DFT results

When the reaction CCHCHCHC(C)CHC* → CCHC(C)CHCHCC* + H* on Ru(0001) precovered with 3.9 O per nm² (1.02 nm² cell) is calculated with optB88-vdW//rev-vdW-DF2 (remark: not checked against measurements; the layer rearranges into a higher form than its reference, and a lower one may exist), the reaction energy (each species adsorbed separately) is 1.08 eV.
We ran RPBE//rev-vdW-DF2 on Ta(CH₃O)₂* + H* → Ta(CH₃O)* + CH₃OH* on Al-terminated Al₃Ta(110) (remark: this method puts whole depositions too far uphill) and found that its reaction energy (each species adsorbed separately) is 0.66 eV.
We ran r2SCAN+rVV10 on the reaction N-H* + Ru(PhEt)(Et-chd) → N-Ru(PhEt)(Et-chd·H)* (Ru(PhEt)(Et-chd) = (1-ethyl-1,4-cyclohexadiene)(ethylbenzene)ruthenium) on amorphous Si₃N₄ with surface densities of 4.3 NH₂ and 4.3 NH per nm² (1.16 nm² cell) (remark: not checked against measurements; its edge-sharing tetrahedra may be unusually reactive; one patch of a glass that a learned potential made; the path runs on past a lower product; the slab has a lower form) and found that its reaction energy (from the separated reactants to the adsorbed products) is 0.70 eV.
When the dissociation NiI* → Ni* + I* on Ni/Si-terminated NiSi(111) is calculated with optB88-vdW//rev-vdW-DF2 (remark: this method puts whole depositions too far uphill), the reaction energy (each species adsorbed separately) is 0.08 eV.
We ran ωB97M-V//r2SCAN+rVV10 on the reaction MoF5* + H2 → MoHF4* + HF on amorphous Ta2O5 with 4.7 OH per nm², carrying the product of O-H* + MoF6 → O-MoF5* + HF (1.27 nm² cell) (remark: not checked against measurements; one patch of a glass that a learned potential made; the gaseous product is hardly bound there; the precursor's own reaction is doubtful; the slab has a lower form) and found that its reaction energy (from the separated reactants to the adsorbed products) is 1.00 eV.
We ran rev-vdW-DF2 on r2SCAN+rVV10 geometries on the reaction Zr-O + HCl → Zr-Cl + H-O of one molecule with one Zr-O bond in non-crystalline ZrO₂ (lowest found in a search over such bonds) (remark: the same calculation in r2SCAN+rVV10 missed its lab check on reaction energies; a learned potential made the glass; the search is unsure in glasses with a metal; includes a lasting rearrangement of the glass) and found that its reaction energy (from the free gas and the empty glass, negative if favourable) is -0.59 eV.
When the reaction SiH3* → SiH2* + H* (decomposition of an adsorbed fragment; the group's H moves to a surface Si atom that is bonded to its site, and its Si atom bonds to a surface Si atom that is bonded to its site) at neighbouring atoms of two dimers in one row (Si-SiH3 and Si-H) on otherwise clean Si(001)-(2×1) surface (2.36 nm² cell) is calculated with rev-vdW-DF2//r2SCAN+rVV10 (remark: not checked against measurements), the reaction energy (to the product, at the best site found) is -0.91 eV.
When the surface reaction NO(ads) → N(ads) + O(ads) on Al-terminated θ-CuAl₂(001) is calculated with r2SCAN+rVV10//rev-vdW-DF2 (remark: not checked against measurements), the reaction energy (each species adsorbed separately) is -3.86 eV.
When the reaction H* + H* → H2(g) (recombinative desorption) at the two atoms of one dimer (Si-H and Si-H) on Si(001)-(2×1)-H surface in which the nearest equivalent top-layer site not bonded to the reaction site holds one As atom (no H on As, 2.36 nm² cell) is calculated with rev-vdW-DF2//r2SCAN+rVV10 (remark: not checked against measurements), the reaction energy (to the separated products) is 1.96 eV, the reaction energy (to the adsorbed products, before desorption) is 1.90 eV and the desorption energy of the gaseous product is 0.06 eV.
We ran r2SCAN+rVV10//rev-vdW-DF2 on the SiCl₂CH₃* → SiClCH₃* + Cl* step on ruthenium/silicon-terminated CsCl-type RuSi(110) (remark: not checked against measurements) and found that its reaction energy (each species adsorbed separately) is 0.57 eV.
When Ti(CH₃)Cl₃(a) → Ti(CH₃)Cl₂(a) + Cl(a) on the Si-terminated (111) face of TiSi₂, Strukturbericht C54 is calculated with RPBE//rev-vdW-DF2 (remark: this method puts whole depositions too far uphill; a pose that displaces a surface atom is lower), the reaction energy (each species adsorbed separately) is 0.51 eV.
We ran optB88-vdW//rev-vdW-DF2 on SiF₃N(CH₃)₂_ad → SiF₂N(CH₃)₂_ad + F_ad on RhSi(011) (MnP-type, Si-terminated, axes b < a < c) (remark: not checked against measurements) and found that its reaction energy (each species adsorbed separately) is -1.31 eV.